Calculated properties

According to LDA, rutile TiO2 with 1 Al for Ti and 1 Ta for Ti in 8 formula units (lowest arrangement found, stress-free, space group Cm, the ideal rutile cell's axes a ≤ b, single domain at 0 K and fixed strain) (remark: the same calculation in r2SCAN+rVV10 missed its lab check; the cell is polar, so this may be a frozen ferroelectric's response; undoped rutile TiO2 comes out much too soft) has a mean static relative permittivity of 106, a total (electronic + ionic) dielectric constant along a of 112, a static dielectric constant along b of 112 and a static relative permittivity along the c axis of 92.8.

According to DD-PBE0 on HSE06 geometries, Ge on Si's site next to interstitial H in α-quartz SiO2 (space group P3221) (charge 0, spin 1/2, about C1 symmetry, nucleus: O with 1 Si at 1.62 Å and 1 Ge at 1.76 Å, 1.76 Å from the atom with the most spin) (remark: this charge is never the stable one) has an a_iso(¹⁷O) of -55.5 MHz, a ¹⁷O anisotropic HFCC A_aniso (A∥ = A_iso + 2A_aniso) of -20.9 MHz, a ¹⁷O quadrupolar coupling constant C_Q of -5.62 MHz and a Voronoi spin population of the atom of 0.115 electrons.

According to r2SCAN+rVV10//rev-vdW-DF2, the Langmuir–Hinshelwood step cyclo[CCCH2CH2CCHCH2CH](a) + O(a) → cyclo[CCCH2CH2CCCH2CH](a) + OH(a) over Ir(111) (remark: the same calculation in rev-vdW-DF2 missed its lab check) has an activation barrier with respect to the separately adsorbed reactants of 1.53 eV.

At the B2GP-PLYP-D3(BJ)//ωB97X-D3(BJ) level, the gas-phase dissociation CrOBr2 → CrBr2 + O (remark: not checked against measurements; spin-contaminated) shows a BDE(0 K) of 4.87 eV.

According to optB88-vdW//PBE0-D3(BJ), the gas-phase reaction Al(CH3CH(CH2)CH3)2Cl → AlH(CH3CH(CH2)CH3)Cl + CH3C(CH2)CH3 (remark: the same calculation in ωB97M-V missed its lab check on main-group barriers; the saddle lies below the separated products) has a transition-state enthalpy relative to reactants at 298 K, one step of 90.9 kJ/mol.

According to rev-vdW-DF2 on r2SCAN+rVV10 geometries, the reaction Al-O + H2O → Al-OH + H-O of one molecule with one Al-O bond in amorphous MgAl2O4 (at one 1.83 Å bond picked for a low transition state, with the attacked Al bonded to 4 O, and the leaving O to 3 Al at angles of 112° and 131° to the bond) (remark: barely checked against measurements; a learned potential made the glass; other bonds change too; probably about 0.2 eV too low, to judge by coupled cluster on molecules; the search is unsure in glasses with a metal; includes a lasting rearrangement of the glass) has an energy of the transition state with respect to the separated reactants (free molecule and glass) of 0.03 eV.

At the HSE06 level, the nitrogen–carbon complex (N_i–C_i) in diamond cubic Si (space group Fd-3m, No. 227) (ground-state structure at each charge state q) shows a lowest eigenvalue of the elastic dipole tensor in charge state -1, with the Fermi level at the VBM (positive for lattice expansion) of -1.4 eV, an intermediate principal value of the elastic dipole tensor (positive = expansive) for charge state -1, Fermi level at the VBM of 4.6 eV and a largest elastic dipole eigenvalue at charge -1, Fermi energy at the valence-band maximum (positive if the lattice expands) of 25.2 eV.

According to harmonic transition-state theory on optB88-vdW//rev-vdW-DF2, the reaction CH2CH* → CH2C* + H* on Co/Si-terminated CoSi(100) (remark: the same calculation in rev-vdW-DF2 missed its lab check on barriers) has a lg(k_fwd/s⁻¹) at 200 °C of 0.9, a lg(k_fwd/s⁻¹) at 300 °C of 3.1, a lg(k_fwd/s⁻¹) at 400 °C of 4.6 and a log10 of the reverse rate constant in s⁻¹ at 300 °C, per site at unit coverages of 9.1.

According to HSE06 on r2SCAN geometries, an O atom (neighbours Ga at 1.84 Å (which has 4 O), Zn at 1.91 Å (4 O), Zn at 1.98 Å (4 O); 2.44 Å from the defect) at interstitial H (charge 0; as H on metal; nearest metals Zn at 1.7 Å, Zn at 1.8 Å, Ga at 3.1 Å, Ga at 3.2 Å and Zn at 3.7 Å) in amorphous phase of In-Ga-Zn-O with 1:1:4 cation stoichiometry (remark: a learned potential made the glass; the structure isn't a minimum in HSE06; this form is never the stable one in HSE06) has a s-orbital spin population in the atom's PAW sphere of 0.005 electrons and a n_p↑ − n_p↓ within the atomic PAW sphere of 0.095 electrons.

According to rev-vdW-DF2, (CH3)3CNH2* → CH3C(CH2)(CH3)NH2* + H* on Ru(0001) (remark: this method missed its lab check) has an activation energy (E_a) relative to the adsorbed reactant state of 0.57 eV and an E_TS relative to the gas-phase reactant of -0.86 eV.

According to LDA, Ta,N-codoped polar orthorhombic HfO2 (Pca2₁) with Ta on 12.5% of cation sites and N on 6.25% of anion sites (zero pressure, single Hf28Ta4O60N4 SQS realization, uniform (no nucleation or domain walls) switching via Pbcm with through-plane O displacement past the cations) (remark: not checked against measurements) has a polarisation switching barrier of 152.9 meV per formula unit, an energy of the switched state relative to the initial state, with the dopant sites unchanged of 3.3 meV per formula unit and a half the switched polarization along c of 67.0 μC/cm².

According to ωB97M(2)//PBE0-D3(BJ), the gas-phase reaction AlH2(acac) → AlH(CH3C(O)CHC(CH2)O) + H2 (acac: acetylacetonate) (remark: the same calculation in ωB97M-V missed its lab check) has an enthalpy change for the reaction at 298 K of 115.3 kJ/mol.

At the detailed balance with unit sticking on r2SCAN+rVV10//rev-vdW-DF2 level, Al(C2H5)2F adsorbed on Al/Co-terminated CoAl(110) (remark: the same calculation in rev-vdW-DF2 missed its lab check on binding energies; some starts fell apart, so it may be short-lived; the slab's lower magnetic state isn't used) shows a log₁₀ of the desorption rate coefficient in s⁻¹ at 200 °C of -2.8, a log₁₀ of the desorption rate coefficient in s⁻¹ at 300 °C of 1.0 and a log₁₀ of the desorption rate coefficient in s⁻¹ at 400 °C of 3.6.

According to LAK on r2SCAN geometries, an O vacancy (charge +1; the missing O was bonded to 2 In and 1 Ga; nearest metals Ga at 1.9 Å, In at 2.1 Å, In at 2.7 Å, Ga at 3.5 Å and Ga at 3.5 Å) in a-In-Ga-O (cation ratio In:Ga = 1:2) (remark: not checked against measurements; a learned potential made the glass; this form is never the stable one in HSE06) has an rms EPR linewidth ΔB_rms (whole pattern, In, Ga and H hyperfine structure) of 149.1 mT, a residual In, Ga and H hyperfine-induced ESR width without the dominant nucleus (SD of the full spectrum about its centre) of 50.8 mT and a spin participation ratio (as a fraction of a cell of about 180 atoms) of 0.046.

At the RPBE + a wind-force scattering model level, the Cu solute–vacancy exchange jump into a neighboring Ta site of Ta (space group Im-3m, No. 229) (migration path of 2.86 Å, initial-to-final site vector (0.5, 0.5, 0.5) in crystal coordinates) (remark: the same calculation in r2SCAN missed its lab check; its sign is often wrong in transition metals) shows an electron-wind coefficient K = Z*_wind ρ for current along the jump (negative for a push along the electron flow) of 55 μΩ·cm.

At the harmonic transition-state theory on RPBE//rev-vdW-DF2 level, the reaction Ti(N(CH3)2)2* + H* → Ti(N(CH3)2)* + HN(CH3)2* on Si-terminated TiSi(210) (axes b < c < a) (remark: only an estimate, as no saddle converged) shows a log10 of the reverse rate constant in s⁻¹ at 300 °C, per site at unit coverages of 7.2.

According to RPBE//rev-vdW-DF2, the ring cleavage of cyclo[BBB]* to give BBB* on the (321) facet of Mo (remark: not checked against measurements) has a reaction energy E_rxn, non-interacting separate adsorbates of -0.27 eV.

According to LAK on r2SCAN geometries, an O atom (bonded to 4 In; 2.51 Å from the defect) at an O vacancy holding two H (charge 0; as two H on metals; the missing O was bonded to 2 In and 2 Ga; nearest metals Ga at 2.1 Å, In at 2.1 Å, Ga at 2.2 Å, In at 2.5 Å and Ga at 3.3 Å) in a-In-Ga-O (cation ratio In:Ga = 3:1) (remark: such values missed their lab check; a learned potential made the glass) has a ¹⁷O C_Q of 1.06 MHz.

According to r2SCAN-D4/SMD//B3LYP-D4, the reaction in which aqueous acid, as H3O⁺, hydrolyzes the Sn–N bond of a Sn(OH)3-NHSn(OH)3 cluster mimicking an oxidized tin nitride surface (reactants plus 3 explicit H2O, etchant conc. 1 M, hydrolysis route) (remark: this method missed its lab check; includes the metal's uptake of water; the metal may hold too few waters; forms with a further bridge, which can be much lower, were left out) has a free energy of the pre-reaction complex with respect to the isolated reactants at 25 °C of -111.5 kJ/mol and a relative Gibbs energy of the post-reaction complex (25 °C, separated reactants as zero) of -113.4 kJ/mol.

At the harmonic transition-state theory on r2SCAN+rVV10//rev-vdW-DF2 level, the dissociation step *Ti(CH2)(CH3) → *Ti(CH3) + *CH2 on the (100) facet of TiN terminated by both N and Ti (remark: the same calculation in rev-vdW-DF2 missed its lab check on barriers) shows a lg(k_fwd/s⁻¹) at 200 °C of -11.3, a lg(k_fwd/s⁻¹) at 300 °C of -7.1, a lg(k_fwd/s⁻¹) at 400 °C of -4.1 and a log10 of the reverse rate constant in s⁻¹ at 300 °C, per site at unit coverages of 11.0.

At the transition-state theory on rev-vdW-DF2//r2SCAN+rVV10 level, the reaction N-H* + Hf(MeCp)2Me2 → N-Hf(MeCp)2Me* + CH4 (with that N pulled off the surface in the product's settled form, so that the unit has no bond to the surface; Hf(MeCp)2Me2 = dimethylbis(methylcyclopentadienyl)hafnium) on AlN(0001) surface terminated by NH2 on three quarters of the top Al and by NH3 on the remaining quarter (at a gas pressure of 10 Pa, in a 1.00 nm² simulation cell) (remark: this method missed its lab check on sticking probabilities; a product has no bond to the surface, and might desorb; the polar slab has an unscreened field; the saddle covers only part of the step) shows a log10 of net reaction events per site per second at 150 °C, disregarding competing reactions of -19.3, a log10 of net reaction events per site per second at 250 °C, disregarding competing reactions of -16.0, a log10 of net reaction events per site per second at 350 °C, disregarding competing reactions of -13.8 and a log10 of net reaction events per site per second at 450 °C, disregarding competing reactions of -12.1.

At the ωB97M-V/SMD//B3LYP-D4 level, the wet-etch reaction in which liquid water breaks the Ge-Ge bond of germanium modeled as a Ge(GeH3)2(OH)-GeH3 cluster (extra explicit H2O: 3, medium: pure water, mechanism: direct with no adduct) (remark: this method missed its lab check; the change with temperature is unreliable; rough, as its top isn't a saddle; ωB97M-V's barriers for Ge and SiGe are far above those from measured etch rates) shows a Gibbs energy of activation at 80 °C taken as the largest increase from the reactants or any preceding minimum of 151.5 kJ/mol, a log10 of the per-bond transition state theory rate in s⁻¹ at 80 °C in pure H2O of -9.5, a Gibbs energy of activation at 160 °C taken as the largest increase from the reactants or any preceding minimum of 164.9 kJ/mol and a log10 of the per-bond transition state theory rate in s⁻¹ at 160 °C in pure H2O of -6.9.

According to r2SCAN-D4//ωB97X-D3(BJ), the gas-phase dissociative ionization e⁻ + SiMe2(NH2) → SiMe2 + NH2⁺ + 2 e⁻ (remark: not checked against measurements) has a thermochemical threshold E_th(0 K) of 14.67 eV.

At the r²SCAN level, an O atom (bonded to 1 In and 2 Ga at 1.83 to 2.33 Å) in amorphous phase of In-Ga-Zn-O with 2:2:1 cation stoichiometry (defect-free, melt-quenched sample 2) (remark: such values missed their lab check; a learned potential made the glass) shows a ¹⁷O C_Q of -4.73 MHz and an electric-field-gradient (EFG) asymmetry η of 0.49.